metal-ferroelectric-metal stack of (001)-oriented P4mm BaTiO3 and Al(001) electrodes at zero bias, 17 cation planes thick, ending in BaO, fcc Al strained to fit the film, started as one domain, polarity named as it started, planes counted from the interface that the polarization points away from by r2SCAN+rVV10 (remark: not checked against measurements; the film split into two opposed domains, so its polarization and field are only means; an electrode reconstructed) -> DOS(E_F) of cation plane 7 0.0084 per eV per cation, DOS(E_F) of cation plane 8 0.81 per eV per cation, DOS(E_F) of cation plane 9 0.013 per eV per cation, DOS(E_F) of cation plane 10 1.1 per eV per cation, DOS(E_F) of cation plane 11 0.015 per eV per cation, DOS(E_F) of cation plane 12 1.0 per eV per cation
the reaction SiH2I2* → SiH2I* + I* on Si-terminated TaSi2(10-12) precovered with 3.9 N(CH3)2 per nm², 1.53 nm² cell by rev-vdW-DF2 (remark: this method missed its lab check on clean surfaces' barriers; an adsorbed state may be short-lived; it may split as it lands; the layer rearranges into a higher form than its reference, and a lower one may exist; only an estimate, as no saddle converged) -> transition-state energy relative to the adsorbed reactant 0.78 eV
Pd on Ta's site in amorphous Ru37Ta37N26, mean over sites by r²SCAN (remark: not checked against measurements; a learned potential made the glass; some hops differ from the host atom's; only 1 site gave a value; sites were chosen for an easy hop of the host's atom) -> binding energy to a neighboring Ta vacancy (positive = attractive) -0.42 eV, vacancy-mechanism activation energy referenced to Ta self-diffusion, ΔE_m − E_b with E_b positive for attraction -0.05 eV
reaction Cu(P(CH3)3)(acac)(g) + [AlCl3]2(g) + 2 H2(g) → CuAl(s) + Al(acac)Cl2(g) + P(CH3)3(g) + 4 HCl(g), acac: acetylacetonate by optB88-vdW//rev-vdW-DF2 (remark: this method missed its lab check, putting depositions too far uphill) -> electronic contribution to the reaction energy 2.60 eV, reaction Gibbs energy at 200 °C with all gaseous species at partial pressures of 1 bar 1.24 eV, reaction Gibbs energy at 300 °C with all gaseous species at partial pressures of 1 bar 0.97 eV, reaction Gibbs energy at 400 °C with all gaseous species at partial pressures of 1 bar 0.70 eV
gaseous CH2FBr, name: bromofluoromethane by G0W0@ωB97X-D3(BJ)//ωB97X-D3(BJ) (remark: not checked against measurements) -> binding energy of occupied level 8, counted from the highest, with levels of like energy grouped 22.6 eV, binding energy of occupied level 9, counted from the highest, with levels of like energy grouped 26.0 eV, binding energy of occupied level 10, counted from the highest, with levels of like energy grouped 38.4 eV
the reaction AlCl2I* → AlCl2* + I* on Al/Cu-terminated θ-CuAl2(101) by rev-vdW-DF2 (remark: this method puts whole depositions too far uphill) -> ΔE_rxn (species adsorbed separately) -0.13 eV
wurtzite gallium mononitride [P6_3mc, no. 186], Li-Si pair (Li_Ga–Si_Ga), charge +1, spin 1, about C1 symmetry, nucleus: Ga with 4 N at 1.93 to 1.98 Å, 1.94 Å from the atom with the most spin by HSE (remark: the isotropic part lacks core polarization) -> isotropic hyperfine parameter a(⁶⁹Ga) -58.5 MHz, dipolar hyperfine coupling T(⁶⁹Ga) (A∥ = A_iso + 2T) 1.05 MHz
α-cristobalite SiO2(101) with a single-silanol density of 4.9 nm⁻², band of the Ta-O stretch of OH bonded to Ta (the lower in wavenumber of 2 such; one mode per cell) at the reacting site before the step Ta-O-H* + HfCl4 → Ta-O-HfCl3* + HCl (earlier: TaCl5 binds at O-H and loses Cl as HCl, then H2O replaces the grafted group's Cl with OH, releasing HCl (four times)), A_cell = 1.6 nm² by rev-vdW-DF2 -> average interatomic distance in the bonds that stretch 1.998 Å